Computed values

AgBC4N4 (P-43m, #215) by LDA -> average volume per atom 18.0 Å³/atom
Sn5Se4 (P21/c) by PBEsol -> average volume per atom 27.6 Å³/atom
ordered Sn0.75Ge0.25C (P-43m, #215) by MACE-MPA-0 (machine-learned potential) -> average volume per atom 14.9 Å³/atom
Y6SiTe3S2 (C2/m, #12) by PBEsol -> average volume per atom 24.8 Å³/atom